Simulation summary

harmonic transition-state theory on RPBE//rev-vdW-DF2 run on the reaction CH2C(CH2)CHO* + O* → CH2C(CH2)CO* + OH* on Ru(10-11) finished: log10 of the forward rate constant in s⁻¹ at 200 °C, per site at unit coverages = -0.2, log10 of the forward rate constant in s⁻¹ at 300 °C, per site at unit coverages = 2.2, log10 of the forward rate constant in s⁻¹ at 400 °C, per site at unit coverages = 3.9, log10 of the backward rate constant in site⁻¹ s⁻¹ at 300 °C and unit coverages = 5.9